formula	symmetry	system	method	remark	result	expt.
FeSnF6	R-3, rhombohedral	-	r²SCAN	doubtful: the run may have ended in a false, metastable or unconverged electronic or spin state	lowest optical-branch frequency at the BZ center (negative for an imaginary mode) -609.2 cm-1	-
BaSrHf3O8	Cm, monoclinic	-	MACE-MPA-0 (machine-learned potential)	-	lowest optical-branch frequency at the BZ center (negative for an imaginary mode) 79.93 cm-1	-
L12 NbRu3	-	ε_biax = -2.4% in the (111) plane	r²SCAN	-	lowest optical-branch frequency at the BZ center (negative for an imaginary mode) 139.1 cm-1	-
FePdPt2	P4/mmm, tetragonal	under uniaxial strain of +1.5% in the [110] direction, other dimensions fixed	HSE	-	lowest optical-branch frequency at the BZ center (negative for an imaginary mode) 109.8 cm-1	-
In3PS3	Cm, monoclinic	-	PET-OMAD-S (machine-learned potential)	-	lowest optical-branch frequency at the BZ center (negative for an imaginary mode) 33.58 cm-1	-
Cd4MgS4Se	R3m	+0.8% biaxial strain in the (11-20) plane	r²SCAN	-	lowest optical-branch frequency at the BZ center (negative for an imaginary mode) 28.50 cm-1	-
Y2ScSi6	P6/mmm, hexagonal	-	HSE	-	lowest optical-branch frequency at the BZ center (negative for an imaginary mode) 52.08 cm-1	-
tetradymite-type Bi2Te2Se	R-3m, rhombohedral	applied [11-20]–[1-100] shear of +5.4%	HSE06+D3(BJ)	-	lowest optical-branch frequency at the BZ center (negative for an imaginary mode) 38.59 cm-1	-
rutile-type zirconia	P4_2/mnm, tetragonal	under an applied pressure of 4 GPa	r²SCAN	-	lowest optical-branch frequency at the BZ center (negative for an imaginary mode) 98.15 cm-1; κ_l,avg (300 K) 20.43 W/(m K); phonon thermal conductivity perpendicular to the c-axis at 300 K 18.31 W/(m K); lattice thermal conductivity parallel to c (300 K) 24.65 W/(m K); isotropic average of the lattice thermal conductivity tensor at 300 K in the absence of isotopic disorder 20.73 W/(m K)	ZrO2 (phase not stated) at ambient pressure: thermal conductivity 0.0195 W/(cm K) (ceramic, 298 K), thermal conductivity 2 W/(m K) (ceramic, stabilised)
Ag2CdSnSTe3	Cm, monoclinic	-3% strain applied along the [010] axis	GGA-PBEsol	-	lowest optical-branch frequency at the BZ center (negative for an imaginary mode) 27.73 cm-1	-
Cd4SSe2Te	Pmm2	-	r²SCAN	-	lowest optical-branch frequency at the BZ center (negative for an imaginary mode) 32.59 cm-1; κ_l,avg (300 K) 4.450 W/(m K); isotropic average of the lattice thermal conductivity tensor at 300 K in the absence of isotopic disorder 4.514 W/(m K)	-
IrPt4Al5	P4/m, tetragonal	-	GGA-PBEsol	-	lowest optical-branch frequency at the BZ center (negative for an imaginary mode) 18.76 cm-1	-
KNaMg2Sn4O10F2	C2/m	-	SevenNet-l3i5 (machine-learned potential)	-	lowest optical-branch frequency at the BZ center (negative for an imaginary mode) 35.85 cm-1	-
IrCo4	R-3m, rhombohedral	-	r²SCAN	-	lowest optical-branch frequency at the BZ center (negative for an imaginary mode) 74.90 cm-1	-
Tl2HSBr	P4mm, tetragonal	-	LDA	-	lowest optical-branch frequency at the BZ center (negative for an imaginary mode) -271.8 cm-1	-
Ta2ZnC	R-3m	-	PET-MAD-S 1.6 (machine-learned potential)	-	lowest optical-branch frequency at the BZ center (negative for an imaginary mode) 119.8 cm-1	-